Formula & Space group & Case & Method & Remark & Result \\
\hline
α-cristobalite SiO2(101) with 4.9 single silanols per nm² & - & etch step (*O)3SiF + HCOOH(g) → (*O)2SiF(OCHO) + *OH (HCOOH breaking the Si-O back bond), 1.63 nm² cell & rev-vdW-DF2//r2SCAN+rVV10 & not checked against measurements & pre-reaction adsorption energy (negative = favorable) -0.64 eV; energy of reaction (infinitely separated reactants to product) 0.70 eV; product energy relative to the separated reactants at the best site found -0.03 eV \\
AlNaSi & P4/nmm & cell and coordinates from the r²SCAN meta-GGA & HSE06 & - & ballistic conductance per unit area across the (001) plane 0.0162 ×10¹⁵ S/m²; ballistic conductance per unit area across the (100) plane 0.0847 ×10¹⁵ S/m²; ballistic conductance per unit area across the (110) plane 0.0956 ×10¹⁵ S/m²; ballistic conductance per unit area across the (101) plane 0.0758 ×10¹⁵ S/m²; ballistic conductance per unit area across the (111) plane 0.0892 ×10¹⁵ S/m² \\
Si(001)-2x1:H containing one P atom in the subsurface position right below the reaction site & - & reaction BH3(g) + H* → BH2* + H2(g) (exchange with a surface group; the two bonds swap partners) at a surface Si atom, slab model with a 2.36 nm² lateral cell & HSE06-D3(BJ)//r2SCAN+rVV10 & not checked against measurements; a state may be no true minimum; its electronic state is in doubt & energy of the adsorbed products relative to the separated reactants, before desorption -0.23 eV \\
amorphous WO3, OH coverage 4.1 nm⁻² (native WOx model) & - & reaction O-H* + MoO2Br2 → O-MoOBr2(OH)*, 1.46 nm² of surface per supercell & r2SCAN+rVV10 & one patch of a glass that a learned potential made & H–O separation at the saddle point for the bond that forms 1.15 Å; Mo–O separation at the saddle point for the bond that forms 2.26 Å; d_TS(O–H) of the bond cleaved in the reaction 1.24 Å; lower bound on ν_imag of the transition state 463 cm^-1 \\
free-standing α-Al2O3(11-20) slab (corundum, R-3c) with 6 cation layers & - & 1 oxygen per 36 Å² of each face exchanged for 2 fluorine apiece, indices for lattice parameters 4.8, 4.8 and 13.0 Å & r2SCAN+rVV10 & not checked against measurements & average bond distance in metal layer 1 counting inward from the surface (mean of top and bottom) 1.866 Å; average bond distance in metal layer 2 counting inward from the surface (mean of top and bottom) 1.897 Å; average bond distance in metal layer 3 counting inward from the surface (mean of top and bottom) 1.899 Å \\
Mo(110), with half a layer of O in threefold hollows (2×1) & - & surface Mo atom (bonded to O and 10 Mo, and to O and C of the adsorbate; 1.2 Å below the adsorbate-free surface's top heavy atom; one of 2 alike) beside intact adsorbed tricarbonyl(1,3-cyclohexadiene)ruthenium, coverage 0.89 per nm² & PBEsol ΔSCF on r2SCAN+rVV10 geometries & its lab check passed, but had no case like this; at best metastable, as a reacted form is lower & BE(Mo 3d5/2) relative to the Fermi edge with single-line experimental calibration 228.14 eV; ΔBE(Mo 3d5/2) vs. the substrate peak 0.24 eV \\
H-containing amorphous SiOCN (11 at.% H, simulated as Si40O40N18C10H14) & - & one H2 molecule, guest stationary in the most stable position of one cell, its centre 2.55 Å from the nearest atom of the empty glass, nearest guest–host pair H–H at 2.40 Å & r2SCAN+rVV10 & the glass is a bond-switching model & guest harm. vib. freq. (highest, glass fixed) 4330 cm^-1; ω_harm of the guest (2nd highest mode, fixed host) 270 cm^-1; harmonic wavenumber ν̃ of the 3rd highest guest mode in a rigid glass matrix 250 cm^-1; ω_harm of the guest (4th highest mode, fixed host) 150 cm^-1; ω_harm of the guest (5th highest mode, fixed host) 120 cm^-1 \\
gas-phase reaction Sn(OiPr)4 → SnH(OiPr)3 + Me2CO & - & - & ωB97M(2)//PBE0-D3(BJ) & not checked against measurements & enthalpy of activation, ΔH‡, at T = 298 K for one step 181.4 kJ/mol \\
fluorite CaF2 & - & Hf(Ca) & r2SCAN with HSE06 band edges & a further charge may be stable & q_max (stable charge states) 2 e; lowest stable charge state q -2 e \\
N3≡Ga• dangling bond near the SiO2/GaN polar-face interfaces & - & 0.6 Å from the SiO2/Ga-face GaN(0001) interface (interface 1), on the GaN side & TASK & one site in one model; the same calculation in HSE06 failed its lab check on Si and SiC & ε(+1/0) − E_VBM, GaN 2.37 eV \\
GaN & - & Sb(N), charge +2, spin 1, about C1 symmetry, nucleus: N with 4 Ga at 1.91 to 1.98 Å, 3.17 Å from the atom with the most spin & HSE06 & the ground state is unsure & spin-up minus spin-down p occupation in the atom's PAW sphere 0.064 electrons \\
Pca2₁ ZrO2 with 3.12% La on cation sites and 1.56% Cl on anion sites & - & at zero stress, single quasirandom Zr31LaO63Cl supercell without domain walls, tensor axes: 1 long axis, 3 along P (P = 0 in fluorite) & LDA & not checked against measurements & elastic constant C11 378 GPa; elastic constant C22 370 GPa; elastic constant C33 355 GPa; elastic constant C23 127 GPa; elastic constant C13 118 GPa; elastic constant C12 159 GPa \\
*SiFCH3 → *SiCH3 + *F on Mo3Si(110) (Si-terminated) & - & - & rev-vdW-DF2 & this method missed its lab check & activation energy from the adsorbed reactant 0.47 eV \\
pair of neutral Ni and Pt atoms in vacuum & - & lowest electronic state found, unrestricted calculation & scalar-relativistic r2SCAN & - & ⟨S**2⟩ at r = 0.35 Å 0.00; ⟨S**2⟩ at r = 0.4 Å 0.00; ⟨S**2⟩ at r = 0.45 Å 0.00; ⟨S**2⟩ at r = 0.5 Å 0.00; ⟨S**2⟩ at r = 0.6 Å 0.00; ⟨S**2⟩ at r = 0.7 Å 0.00 \\
reaction Rh(acac)3* → Rh(CH3C(O)CHC(CH2)O)(acac)2* + H* on Rh(111) precovered with 5.1 O per nm² & - & 1.57 nm² cell, acac: acetylacetonate & harmonic transition-state theory on rev-vdW-DF2 & this method missed its lab check on clean surfaces' barriers; may be too fast, as any rise to the separated fragments isn't counted & log10 of the forward rate constant in s⁻¹ at 200 °C 10.3; log10 of the forward rate constant in s⁻¹ at 300 °C 10.8; log10 of the forward rate constant in s⁻¹ at 400 °C 11.1 \\
F on O's site in a stack of amorphous SiO2 between W(110) electrodes with 1.8 more O per nm² & - & 3.0 Å from the electrode's outer plane at interface 1, at a site bonded to 1 Si + 2 W, 8.8×10¹³ per cm² & r2SCAN & one site in one model; the defect moves or rebonds away from this site; includes a wider rearrangement of the stack; not checked against measurements & defect formation energy, E_F set by the metal electrode, μ from the total energies of the F2 and O2 molecules -0.79 eV \\
Ir(CH2CHCHCH2)Cp/O3 thermal ALD process for Ir on Ir(111) & - & doses: 10 Pa for 2 s then 100 Pa for 10 s, with 5 s purges & a mean-field microkinetic model on r2SCAN+rVV10//rev-vdW-DF2 (worse than guessing on published processes) & this model missed its lab check; the model has no sink for the precursor's carbon, so any that stays limits growth; saturation is unsure, as dense layers rebuild the surface; self-limited growth & net growth per cycle (GPC) of Ir at 400 °C 2.0 atoms/nm² \\
gas-phase dissociative ionization e⁻ + ZrF2(NMe2)2 → ZrF(NMe2)2 + F⁺ + 2 e⁻ & - & - & B2GP-PLYP-D3(BJ)//ωB97X-D3(BJ) & not checked against measurements & minimum energy thermochemically required for the reaction at 0 K 24.08 eV \\
Y/1H-MoS2 free-standing monolayer with two adjacent top-face S monovacancies (one Y atom) & - & - & HSE06+rVV10 on r2SCAN+rVV10 geometries & the same calculation in r2SCAN+rVV10 missed its lab check; the top is a crossing of two electronic states & transition-state energy relative to the isolated atom, for passage through the sheet -1.58 eV; saddle-point energy for permeation through the sheet, relative to an adatom on the pristine sheet 1.01 eV \\
Hf(NEt2)4 adsorbed on hydroxylated monoclinic ZrO2(-111), with 4.5 bridging OH per nm² & - & coverage 0.56 per nm², reacted: HfC16H41N4 (with H from the surface, on O) & ωB97M-V//r2SCAN+rVV10 & not checked against measurements; other products may be lower & reaction energy for chemisorption from the gas, with reaction at the surface (negative = exothermic) -2.19 eV \\
NbN/Zn0.67Mg0.33O/NbN stack in short circuit ((0001)-oriented wurtzite film, Nb-terminated (111) electrodes) & - & 8 cation planes thick, ordered alloy with zigzag chains of the rarer cation, rock-salt NbN strained to fit the film, single domain, at the interface that the polarization points away from & r2SCAN+rVV10 & not checked against measurements; an interface reacted & areal density of Mg(film)–Nb(electrode) contacts 11.0 per nm²; length of the shortest contact between magnesium in the film and niobium in the electrode 3.15 Å; average Mg–Nb contact length (Mg in the film, Nb in the electrode) 3.29 Å \\
the transition state of the gas-phase reaction HF + SiH(NH2)3 → H2 + SiF(NH2)3 & - & singlet path; second reactant: a molecular model of a hydride on nitride; surface modeled: silicon nitride & ωB97X-D3(BJ) & - & imaginary-mode wavenumber (magnitude) 880 cm^-1; bond length d_H–Si of the additional bond between the two reacting species 1.81 Å; H-Si MBO (additional reactant–reactant bond) 0.17; Hirshfeld fragment charge (first reactant) -0.12 e \\
NH2O⁻ attack on a Si(OH)F2-OSiH3 cluster representing SiO2 with Si–O bond rupture in aqueous medium & - & with 3 extra explicit water molecules and 1 M etchant, via an associative route & r2SCAN-D4/SMD//B3LYP-D4 & this method missed its lab check & relative Gibbs energy of the pre-reactive complex (25 °C, separated reactants as zero) -42.5 kJ/mol; Gibbs free energy of the first transition state (Si-O bond formation and 2 H transfers) relative to the separated reactants at 25 °C -11.8 kJ/mol; ΔG of the first intermediate (adduct) vs. separated reactants at 25 °C -61.9 kJ/mol; free energy of the second transition state (formation of the Si–O bond) relative to the isolated reactants at 25 °C -18.7 kJ/mol; ΔG(separated reactants → adduct Int2) at 25 °C -29.9 kJ/mol; Gibbs energy ΔG of the Si–O bond-breaking transition state TS3 at 25 °C referenced to infinitely separated reactants 4.2 kJ/mol \\
BN* → B* + N* on Si-terminated tetragonal MoSi2(112) & - & - & optB88-vdW//rev-vdW-DF2 & the same calculation in rev-vdW-DF2 missed its lab check; the surface itself rearranges & activation energy from the adsorbed reactant 1.31 eV \\